With r2SCAN+D4+SOC, we obtain for HgSiF₆ [R3̄] a mean atomic volume of 12.2 A^3/atom.
Calculations on AuAlTe₂ [I4̄2d] with MS2 (remark: doubtful: it includes the strain energy of another functional's geometry) yield an E_form of -0.30 eV/atom.
With DFT (PBEsol), we obtain for TaCo₅ [Cmmm] a bulk modulus K of 247 GPa.
With DD-PBE0, we obtain for MgB₂SiO₆ [R3̄] a calculated energy band gap of 9.62 eV.
Calculations on Sr2AgAuO4 [C2/m] with MS0 yield an electron effective mass m* of 1.18 m_e.
With N12, we obtain for CsLiCdO2 [C2/m] a ⟨ε_∞⟩ of 3.930 and a directionally averaged long-wavelength refractive index of 1.982.
Calculations on RbBeSb [P6̄m2] with DD-RSH-CAM yield a calculated minimum vertical band gap of 1.654 eV.
Calculations on MgOF [C2/m] with DFT (PBEsol) yield an E_form of -2.56 eV/atom.
Calculations on rhombohedral BaBiO3 [R-3] (+2.25% biaxial strain in the (11-20) plane) with DFT (PBEsol) (remark: doubtful: the cells may differ in a second way, such as a distortion that only some of them made, so their differences needn't come from the stated change) yield a lowest zone-center optical phonon frequency (negative if imaginary) of 49.65 cm-1.
With PET-OMat-S (machine-learned potential), we obtain for LiCu₂Sb₂ [I4/mmm] a mean atomic volume of 21.2 A^3/atom.
With DFT (PBEsol), we obtain for Ca₂FeCo₃Si₂P₂ [C2] (-1.2% (001) biaxial strain) an electronic density of states near the Fermi level (within about 0.2 eV) of 0.491 states/eV per atom, a strain energy of 3.692 meV atom⁻¹ and an average in-plane stress (σ_xx + σ_yy)/2 (tensile > 0) of -3.660 GPa.
Calculations on HfZrO [P3m1] (+2.4% shear strain between [0001] and [1-100]) with OFR2 yield an electronic density of states near the Fermi level (within about 0.2 eV) of 0.269 states/eV per atom and a ⟨v_F⟩ of 5.717 10⁵ m/s.